DFT results

Q: What does r²SCAN+rVV10 give for hexagonal Ho₆FeSb₂ [P-62m]?
A: The ε1 at 633 nm is 1.7 and the imaginary relative permittivity (2nk) at 633 nm is 13.

Task: estimate the r2SCAN result for tetragonal Sc₅NiAl₄ [P4/mmm].
Answer: ε1 at 633 nm -0.10 and imaginary relative permittivity (2nk) at 633 nm 25

Task: estimate the r²SCAN+rVV10 result for monoclinic TlSn₂Cl₆ [C2/m].
Answer: ε1 at 633 nm 2.1 and imaginary relative permittivity (2nk) at 633 nm 0.16

Task: estimate the r2SCAN result for CaRh4Sb12 [Im-3].
Answer: ε1 at 633 nm 18 and imaginary relative permittivity (2nk) at 633 nm 28

Q: What does r2SCAN give for monoclinic HfZn₂Al₅ [C2/m]?
A: The ε1 at 633 nm is -1.8 and the imaginary relative permittivity (2nk) at 633 nm is 38.

Task: estimate the r2SCAN result for rhombohedral Zr₂NbMoC₄ [R3m].
Answer: ε1 at 633 nm -0.41 and imaginary relative permittivity (2nk) at 633 nm 13

Task: estimate the r2SCAN result for tetragonal MnCu₃ [I4/mmm].
Answer: ε1 at 633 nm -3.9 and imaginary relative permittivity (2nk) at 633 nm 11

Task: estimate the r2SCAN result for tetragonal Zr₅PdIn₄ [P4/mmm].
Answer: ε1 at 633 nm 2.8 and imaginary relative permittivity (2nk) at 633 nm 16

Task: estimate the r²SCAN+rVV10 result for trigonal Nb₃S₄ [P-3m1].
Answer: ε1 at 633 nm 6.1 and imaginary relative permittivity (2nk) at 633 nm 12

Task: estimate the r2SCAN result for tetragonal GdPuMn₂As₂O₂ [P4mm].
Answer: ε1 at 633 nm 13 and imaginary relative permittivity (2nk) at 633 nm 5.7

Q: What does r2SCAN give for tetragonal Ca₂Pd₄Sn₃Bi [P-4m2]?
A: The ε1 at 633 nm is -9.8 and the imaginary relative permittivity (2nk) at 633 nm is 8.9.

Q: What does r2SCAN give for orthorhombic Ca₃GaAlGe₂ [Imm2]?
A: The ε1 at 633 nm is 14 and the imaginary relative permittivity (2nk) at 633 nm is 14.

Task: estimate the r²SCAN+U result for AgCu3Ni4O12 [Im-3].
Answer: ε1 at 633 nm -0.24 and imaginary relative permittivity (2nk) at 633 nm 7.5

Task: estimate the r2SCAN result for Sr2RuIrSi2 [P-4m2].
Answer: ε1 at 633 nm 0.50 and imaginary relative permittivity (2nk) at 633 nm 9.2

Q: What does r2SCAN give for triclinic CuZnGa₃ [P-1]?
A: The ε1 at 633 nm is 11 and the imaginary relative permittivity (2nk) at 633 nm is 15.

Task: estimate the r²SCAN+rVV10 result for rocksalt EuTe.
Answer: ε1 at 633 nm 6.3 and imaginary relative permittivity (2nk) at 633 nm 2.0